DFT results

Crystal  System  Theory  Remark  Segregation energy per solute, mean, from its most favourable site in bulk Ru (negative if bound) [eV]
86° asymmetric grain boundary (8 9̄ 1 5)/(4 3̄ 1̄ 1̄5) containing O solute atoms in close-packed hexagonal Ru  lowest-energy configuration from the search, coverage 3.86 nm⁻²  RPBE  not checked against measurements; the solute changed the boundary's structure; a lower structure may exist  -2.65